Calculated properties

| Formula | Case | Theory | Remark | Integrated IR intensity of a single line as high as the loss peak, per cell [km/mol] |
|---|---|---|---|---|
| α-cristobalite SiO₂(101) surface with 4.9 single silanol groups per nm² | loss peak (mostly the O-H stretch of weakly hydrogen-bonded OH bonded to Si) in the infrared difference spectrum (after less before, reacting groups only, field normal to the surface, 20 cm-1 line width) of the step La-O-H* + Hf(NMe2)4 → La-O-Hf(NMe2)3* + HNMe2 (earlier: LaCp3 binds at O-H and loses Cp as CpH, then H2O replaces the grafted group's Cp with OH, releasing CpH (twice)), simulation cell of 1.6 nm² | r2SCAN+rVV10 | not checked against measurements; other bonds also changed, which the equation doesn't show; the product may have lower forms | 14 |